DFT results

MgV4O5 (space group I4/mmm) was studied in r2SCAN, where its net magnetic moment μ equals 0.00 μ_B/atom. ThMnBiN (space group P4/nmm) was studied in r2SCAN+rVV10, where its maximum atomic magnetic moment μ_max equals 4.13 μ_B, its saturation magnetic polarisation Js equals 0.00 T and its ferromagnetic stabilization energy relative to the lowest competing magnetic order equals -313.3 meV per magnetic atom. Within r2SCAN, orthorhombic K2LiNbO4 (space group Cmc2_1) is found to have a calculated energy gap of 4.48 eV. Within PBE, tetragonal La5Au2Sn (space group I4/mcm) is found to have a net magnetic moment μ of 0.08 μ_B/atom.